Simulation summary

Within DFT-HSE06, a S-on-C substitution complexed with a Si-site vacancy in 4H-SiC (4H polytype, charge 0, spin 1, on the hexagonal site of C and the hexagonal site of Si, about Cs symmetry, nucleus: Si with 4 C at 1.83 to 1.90 Å, 1.83 Å from the atom with the most spin, mean of 2 alike) (remark: the isotropic part lacks core polarization) is found to have a principal ²⁹Si hyperfine value (smallest in size) of 13.1 MHz, a principal ²⁹Si hyperfine value (middle in size) of 13.4 MHz and a principal ²⁹Si hyperfine value (largest in size) of 13.6 MHz.
C on Si's site next to Hf on Si's site in β-Si3N4 (space group P63/m) (charge +1, spin 1/2, about C1 symmetry, nucleus: Si with 4 N at 1.73 to 1.74 Å, 1.73 Å from the atom with the most spin) was studied in DFT-HSE06 (remark: the isotropic part lacks core polarization), where its principal ²⁹Si hyperfine value (smallest in size) equals 28.3 MHz, its principal ²⁹Si hyperfine value (middle in size) equals 29.5 MHz and its principal ²⁹Si hyperfine value (largest in size) equals 30.9 MHz.
Sn on Si's site next to interstitial Co in diamond cubic Si (space group Fd-3m) (charge +1, spin 1, about C2v symmetry, nucleus: Si with 4 Si at 2.36 to 2.39 Å and 1 Co at 2.70 Å, 2.7 Å from the atom with the most spin) was studied in DFT-HSE06 (remark: the isotropic part lacks core polarization), where its principal ²⁹Si hyperfine value (smallest in size) equals -4.43 MHz, its principal ²⁹Si hyperfine value (middle in size) equals -5.98 MHz and its principal ²⁹Si hyperfine value (largest in size) equals -6.73 MHz.
B on Si's site next to interstitial Li in α-quartz SiO2 (space group P3221) (charge +1, spin 1/2, about C1 symmetry, nucleus: Si with 4 O at 1.59 to 1.67 Å, 1.67 Å from the atom with the most spin) was studied in DFT-HSE06 (remark: the isotropic part lacks core polarization), where its principal ²⁹Si hyperfine value (smallest in size) equals 32.7 MHz, its principal ²⁹Si hyperfine value (middle in size) equals 34.9 MHz and its principal ²⁹Si hyperfine value (largest in size) equals 35.8 MHz.